crystal	space group	functional	result
Pd2AgAl	P4/mmm, tetragonal	linear response in r2SCAN	electron-phonon coupling constant λ (r2SCAN) 0.19
In3GaP4	P-43m	r2SCAN+rVV10	shear modulus μ 38 GPa; Young's modulus (Y) 98 GPa
O3-NaTiO2	-	r²SCAN	shear modulus μ 85 GPa; Young's modulus (Y) 209 GPa
Mg2Ge2As3P	C2, monoclinic	r²SCAN	volume per atom 23.9 Å³/atom